r²SCAN+D3(BJ)-ATM+SOC predicts that a neutral Ta vacancy in TiTaCu2Ge4 in P4mm (32-atom cell) has a near-Fermi-level density of states (DOS, window half-width ≈ 0.4 eV) of 0.355 states/eV per atom.

r²SCAN predicts that the Rh_Sn defect in cubic barium metastannate (substituted fraction x = 1/8) has a net spin magnetic moment per cell of 1 μB and a highest spin moment of any atom of 0.531 μB.